## Al23V4 (P63/mmc, #194)
optB88-vdW//rev-vdW-DF2 results
harmonic formation enthalpy at 298 K: -0.178 eV/atom

## amorphous In-Ga-Zn-O (In:Ga:Zn = 1:3:6), Zn atom (bonded to 4 O at 1.93 to 2.09 Å), melt-quench model no. 1, without defects
HSE06 on r2SCAN geometries results
remark: such values missed their lab check; a learned potential made the glass
⁶⁷Zn NQCC (C_Q): 20.4 MHz